{"formula": "pristine platinum (111) surface", "case": "one impact of a neutral 4 eV Xe atom, incident at 45° from the normal, on a line that passes 1.61 Å from Pt at the top and 0.84 Å from Pt at the top, slab at 0 K", "xc": "r2SCAN molecular dynamics", "remark": "one trajectory, not a mean", "kinetic energy Ek of Xe after scattering from the surface [eV]": 2.72, "E_f/Ei of the scattered Xe [%]": 68.1, "exit angle of the scattered Xe from the surface normal [degrees]": 63, "total scattering angle of reflected Xe with respect to the incident beam direction [degrees]": 72}